DFT results

BaSrHgAs2 (Cmc2_1, No. 36) by r²SCAN -> min. optical phonon freq. at Γ (imag. as negative) 43.53 1/cm
L12 TaRh3, +2.4% uniaxial strain parallel to [001] by HISS+SOC -> min. optical phonon freq. at Γ (imag. as negative) 118.4 1/cm
CdZn3S2Se2 (Pm, No. 6) by rSCAN (remark: doubtful: it includes the strain energy of another functional's geometry) -> formation energy from the elements -0.86 eV atom⁻¹
NbTi5C3N3 (P4mm, No. 99) by PBEsol -> elastic stiffness constant C33 602.7 GPa, elastic stiffness constant C44 182.2 GPa, Poisson's ratio (Voigt–Reuss–Hill average) 0.217, longitudinal sound velocity vl (polycrystalline) 9.874 km s⁻¹, polycrystalline shear wave velocity 5.938 km s⁻¹, ΘD (elastic) 913.2 K
Mn3Si (Pm-3m) by r²SCAN (remark: without LO-TO splitting) -> highest optical phonon frequency at Γ 353 1/cm
LiBeBi (P63mc) by PBEsol (remark: doubtful: two programs disagree under PBEsol) -> mean phonon thermal conductivity κph at a temperature of 300 K 6.983 W m-1 K-1, c-axis lattice thermal conductivity at 300 K 9.550 W m-1 K-1, directionally averaged lattice thermal conductivity at 300 K without isotope scattering 7.001 W m-1 K-1
ordered In0.5Al0.5Sb (P-4m2, No. 115), biaxial ε∥ = -0.8%, (001) plane by PET-MAD-S 1.6+D3(BJ) (machine-learned potential) -> strain energy per atom 0.827 meV atom⁻¹, avg. in-plane stress (+ = tension) -0.524 GPa
MgRuPdIn (F-43m, No. 216) by r²SCAN-L -> cell volume per atom 16.2 A^3/atom
L12 ZrRh3, biaxial ε∥ = +2.4%, (111) plane by LDA (VWN) -> computed band gap 0.00 eV
PdAuZn (I4mm, No. 107), +2.25% (001) biaxial strain, out-of-plane dimension fixed by HSE12s (remark: doubtful: it relaxed to a cell whose proportions differ from the given one's by over 8%) -> computed band gap 0.00 eV
orthorhombic perovskite BaTiO3, sheared by +2.25% between the [001] and [010] axes by HSE06 -> computed direct gap Eg,dir 4.131 eV; vs experimental value: unstrained BaTiO3 (P4mm): smallest direct gap 3.05 eV (298 K, optical absorption)
Pb4SO3 (Pm, No. 6) by HSE06 -> computed band gap 2.06 eV
Al3B2As5 (Imm2), -1.5% biaxial strain in the (100) plane by PBEsol -> strain energy per atom 5.858 meV atom⁻¹, avg. in-plane stress (+ = tension) -3.380 GPa
LiCuSc2Se4 (I-42m) by HSE06 -> cell volume per atom 25.4 A^3/atom
LaFe2Ge2 (I4/mmm), +0.8% uniaxial strain along [100] by r²SCAN (remark: without LO-TO splitting) -> highest optical phonon frequency at Γ 316 1/cm
HfZrCS (P63mc) by r²SCAN+SOC -> electronic DOS in a window of about ±0.2 eV centered on the Fermi energy 0.193 states/eV per atom
Zn4Pt2GaSi (P-6m2) by r²SCAN+rVV10+SOC -> cell volume per atom 15.1 A^3/atom
YSc3P4 (Pm-3m, No. 221) by r²SCAN -> bulk elastic modulus 98 GPa
AgCuHgSnTe4 (I-4, No. 82), at p = 6 GPa by r²SCAN -> volume change -9.789 %
GaAlTe3 (R3c, No. 161) by PET-OMAD-S (machine-learned potential) -> bulk elastic modulus 56 GPa
PdSeO4 (C2/c, No. 15), constrained to the PdSO4 lattice by HSE06 -> computed band gap 3.38 eV
ZrGe2S2Se4 (C2, No. 5) by rVV10 -> computed band gap 0.00 eV
ordered In0.75Al0.25P (Amm2, No. 38) by LDA -> cell volume per atom 23.5 A^3/atom
LaLuO3 (P63/mmc), on the lattice of LaScO3 by HISS+SOC -> computed band gap 5.48 eV; vs experimental value: unstrained LaLuO3 (perovskite, Pnma): optical gap 5.6 eV
Zr2TaN3 (Immm, No. 71) by PBEsol -> min. optical phonon freq. at Γ (imag. as negative) 92.01 1/cm
Al3NAs2 (I-4m2, No. 119), at p = 4 GPa by r²SCAN -> min. optical phonon freq. at Γ (imag. as negative) 89.22 1/cm, mean phonon thermal conductivity κph at a temperature of 300 K 26.62 W m-1 K-1, phonon thermal conductivity κph in the plane normal to c at 300 K 31.00 W m-1 K-1, directionally averaged lattice thermal conductivity at 300 K without isotope scattering 26.62 W m-1 K-1
BaCaSr2Au8 (C2/m, No. 12) by r²SCAN -> mass density 10.49 g/cm^3, nearest-neighbor distance averaged over all atoms 2.918 Å, lattice constant a 9.577 Å, b lattice parameter 7.784 Å, c-axis lattice parameter 9.345 Å, β angle of the conventional unit cell 118.8 deg
TiGaSi (Cmcm, No. 63), at p = 6 GPa by HISS -> computed band gap 0.00 eV
CuNCO (Cmcm, No. 63) by r²SCAN+D3(BJ) -> hole effective mass (harmonic mean over directions) 1.125 mₑ
Ta5NbRh2 (P-4m2) by PET-OMAD-S (machine-learned potential) -> formation energy from the elements -0.30 eV atom⁻¹
ordered Rb0.6Li0.4I (Immm, No. 71) by PBEsol -> hole effective mass (harmonic mean over directions) 0.823 mₑ, Voigt–Reuss–Hill shear modulus 7.43 GPa, aggregate Young's modulus Y (VRH) 19.03 GPa, Poisson's ratio (Voigt–Reuss–Hill average) 0.280, longitudinal sound velocity vl (polycrystalline) 2.443 km s⁻¹
Cd2SCl2 (P-3m1, No. 164) by r²SCAN+rVV10 -> cell volume per atom 22.7 A^3/atom